With r2SCAN+U, we obtain for Cs<sub>2</sub>Cu<sub>2</sub>IrO<sub>6</sub> (R-3m) an occupation n_2p per O atom of 5.0 and an oxygen 2p band centre (filled states only, Fermi level at zero) of -3.41 eV.